ZrAgGe [P4/nmm] / DFT-r2SCAN / density of states within about 0.2 eV of the Fermi energy: 0.351 states/eV per atom
orthorhombic Y$_2$Ir$_2$Co [Immm, No. 71], pressurized to 10 GPa / DFT-PBEsol / density of states within about 0.2 eV of the Fermi energy: 1.010 states/eV per atom / spin polarization around the Fermi energy: -44.69 % / max. atomic spin moment m$_s$: 0.941 μB / MAE per atom (> 0 for easy axis): 0.264 meV per atom / K$_{MCA}$ (> 0 for an easy axis): 2.397 MJ/m³ / μ$_{orb}$ of the most magnetic element: 0.098 μB
tetragonal CuTi$_2$Sb$_3$ [P-4m2, No. 115], +3.6% shear deformation between [100] and [001] / DFT-HSE06 / density of states within about 0.2 eV of the Fermi energy: 0.383 states/eV per atom
CsCl-type cobalt monosilicide, biaxially strained by -4.5% in the (001) plane / r²SCAN+SOC / density of states within about 0.2 eV of the Fermi energy: 0.383 states/eV per atom / max. atomic spin moment m$_s$: 0.647 μB / magnitude of the largest atomic orbital magnetic moment: 0.013 μB
monoclinic CoPd$_2$ [C2/m, No. 12], moments aligned ferromagnetically / r²SCAN-L / density of states within about 0.2 eV of the Fermi energy: 0.984 states/eV per atom / spin polarization around the Fermi energy: -74.26 % / max. atomic spin moment m$_s$: 2.054 μB
tetragonal Fe$_4$Co$_3$Ni [I4/mmm, No. 139], keeping the Fe$_4$Ir$_3$Ni lattice / DFT-r2SCAN / density of states within about 0.2 eV of the Fermi energy: 0.976 states/eV per atom / spin polarization around the Fermi energy: -72.41 % / max. atomic spin moment m$_s$: 2.984 μB
tetragonal ordered Ta$_{0.5}$Nb$_{0.5}$Sn$_2$ [I422, No. 97], biaxially strained by +4.5% in the (110) plane / DFT-PBEsol / density of states within about 0.2 eV of the Fermi energy: 0.651 states/eV per atom / energy relative to the unstrained structure: 56.38 meV per atom / half-trace of the in-plane stress tensor (compression negative): 8.204 GPa
hexagonal SrAg$_2$ [P6/mmm, No. 191] / DFT-HSE06 / density of states within about 0.2 eV of the Fermi energy: 0.317 states/eV per atom / Fermi velocity averaged over the Fermi surface: 8.979 10⁵ m/s
hexagonal TiCoSi [P-62m, No. 189] / DFT-HSE06 / density of states within about 0.2 eV of the Fermi energy: 0.319 states/eV per atom
NiCuAl4 [C2/m] / DFT (LDA) / density of states within about 0.2 eV of the Fermi energy: 0.400 states/eV per atom
tetragonal Mo$_4$Ru$_5$Al [P4/mmm, No. 123], +2.25% shear deformation between [100] and [001] / OFR2 / density of states within about 0.2 eV of the Fermi energy: 0.970 states/eV per atom
trigonal TaTi$_2$Si$_2$C$_5$ [P3m1, No. 156] / DFT-PBEsol / density of states within about 0.2 eV of the Fermi energy: 0.369 states/eV per atom / G$_{Hill}$: 71.73 GPa / Young's modulus E in the Hill approximation: 191.2 GPa / C$_{11}$: 330.4 GPa / C$_{12}$: 123.7 GPa / C$_{13}$: 127.2 GPa
trigonal Ge$_3$S$_2$Te$_4$ [P3m1, No. 156] / r²SCAN+rVV10 / density of states within about 0.2 eV of the Fermi energy: 0.607 states/eV per atom
orthorhombic Pd$_2$Pt$_6$In [Imm2, No. 44], biaxially strained by +2.25% in the (100) plane / BLYP / density of states within about 0.2 eV of the Fermi energy: 0.994 states/eV per atom
LaPd3B [Pm-3m], on the lattice of EuPd3B / PBEsol+SOC / density of states within about 0.2 eV of the Fermi energy: 0.870 states/eV per atom
cubic cadmium(II) selenide [Fm-3m, No. 225], +1.8% shear deformation between [110] and [001] / DFT-r2SCAN (remark: doubtful: the average over energy may be far from the value at the Fermi level itself, and can even change the other way) / density of states within about 0.2 eV of the Fermi energy: 0.162 states/eV per atom
MgLa2 [I4/mmm] / optB86b-vdW / density of states within about 0.2 eV of the Fermi energy: 1.232 states/eV per atom / Fermi velocity averaged over the Fermi surface: 3.309 10⁵ m/s
Hf2SnO [Fdd2], at 8 GPa / DFT-HSE06 / density of states within about 0.2 eV of the Fermi energy: 0.169 states/eV per atom
tetragonal MnCo$_2$PtNi$_4$ [P4/mmm, No. 123] / mBEEF / density of states within about 0.2 eV of the Fermi energy: 0.661 states/eV per atom / spin polarization around the Fermi energy: -47.89 % / max. atomic spin moment m$_s$: 3.527 μB
orthorhombic MnPt$_7$ [Cmmm, No. 65] / WC / density of states within about 0.2 eV of the Fermi energy: 1.230 states/eV per atom / spin polarization around the Fermi energy: 22.60 % / max. atomic spin moment m$_s$: 3.506 μB
hexagonal HfMoN$_2$ [P-6m2, No. 187], biaxially strained by -2.25% in the (10-10) plane / DFT-r2SCAN / density of states within about 0.2 eV of the Fermi energy: 0.363 states/eV per atom / energy relative to the unstrained structure: 14.58 meV per atom / half-trace of the in-plane stress tensor (compression negative): -9.225 GPa
cubic PdTaF$_6$ [Fm-3m, No. 225] / DFT-r2SCAN (remark: doubtful: the average over energy may be far from the value at the Fermi level itself, and can even change the other way) / density of states within about 0.2 eV of the Fermi energy: 1.105 states/eV per atom
ZrIrCo4 [F-43m], +0.5% uniaxial strain along [001] / BLYP / density of states within about 0.2 eV of the Fermi energy: 1.266 states/eV per atom / spin polarization around the Fermi energy: -64.92 % / max. atomic spin moment m$_s$: 1.425 μB
tetragonal NpCuPO [P4/nmm, No. 129], ε_[001] = +2.4%, uniaxial / DFT-PBEsol / density of states within about 0.2 eV of the Fermi energy: 1.335 states/eV per atom / spin polarization around the Fermi energy: 95.25 % / max. atomic spin moment m$_s$: 3.195 μB / energy relative to the unstrained structure: 3.373 meV per atom / σ (uniaxial, tension positive): 3.496 GPa